{"compound": "Ca2UO5", "space_group": "P21/c", "method": "r2SCAN shifted to the HSE06 gap", "refractive index n at 9° from [100] (λ = 589 nm)": 1.91, "refractive index nb at 589 nm": 2.01, "589 nm index of refraction with vibration direction nearly normal to (001)": 2.02}
{"compound": "ZnAl5", "space_group": "Amm2, no. 38", "method": "r2SCAN meta-GGA", "mean Zn Bader volume [Å³]": 16.9, "mean Al Bader volume [Å³]": 15.6}
{"compound": "TaWMo", "space_group": "P3m1, no. 156", "method": "r2SCAN meta-GGA", "plasma frequency [eV]": 7.04, "RMS Fermi velocity [×10⁵ m/s]": 8.69, "ρλ [×10⁻¹⁶ Ω m²]": 8.98, "ωp,min [eV]": 6.85, "largest intraband plasma frequency [eV]": 7.39, "ρλ product along the best axis [×10⁻¹⁶ Ω m²]": 8.29}
{"compound": "LaScSe2", "space_group": "R3m, no. 160", "method": "r2SCAN meta-GGA", "formation energy per atom [eV/atom]": -1.99}
{"compound": "La2Rh2Sn", "space_group": "P4/mbm, no. 127", "method": "r2SCAN meta-GGA", "ε′(633 nm)": -3.0, "dielectric loss factor ε″ at 633 nm wavelength": 17}
{"compound": "EuHg", "space_group": "Pm-3m", "method": "r2SCAN meta-GGA", "unscreened Drude plasma energy [eV]": 4.22, "lowest plasmon energy [eV]": 6.41, "−ε1/ε2 at 633 nm": 0.46, "fraction of incident sunlight absorbed by an opaque specimen [%]": 37, "visible light transmission (VLT) through a 10 nm film [%]": 34, "interband ε2 averaged over 800–2500 nm": 37}
{"compound": "Ca8LaPt6", "space_group": "R-3", "method": "r2SCAN meta-GGA", "unscreened Drude plasma energy [eV]": 2.64, "lowest unscreened intraband plasma energy over electric-field directions [eV]": 2.55, "lowest plasmon energy [eV]": 10.29, "−ε1/ε2 at 633 nm": 0.50, "fraction of incident sunlight absorbed by an opaque specimen [%]": 46, "visible light transmission (VLT) through a 10 nm film [%]": 53}
{"compound": "CsCrUO6", "space_group": "P21/c, no. 14", "method": "r2SCAN+U", "magnitude of the Cr quadrupole coupling constant [MHz]": 38.4, "highest-frequency Cr NQR line [MHz]": 19.2}